Calculated properties

K$_{3}$Mo$_{4}$O$_{12}$ in #148 was studied in r²SCAN+U, where its average volume per atom equals 17.9 A^3/atom. The (1 1 2) facet of Y$_{2}$Ge$_{5}$ in #59 (slab: large) was studied in learned potential, on a structure that it relaxed and DFT didn't, where its E$_{ads}$(O) from an ML potential on its own relaxed geometry without DFT relaxation equals -1.06 eV.